Simulation summary

According to HISS, an O vacancy near the interface of amorphous Hf0.5Zr0.5O2 on amorphous SiO2 (0.3 Å into the amorphous Hf0.5Zr0.5O2 from interface 1) (remark: one site in one model; a lower structure may be missing; the same calculation in HSE06 missed its lab check) has a trap energy ET − EV for the +2/0 transition, with respect to the a-Hf0.5Zr0.5O2 valence band of 3.82 eV.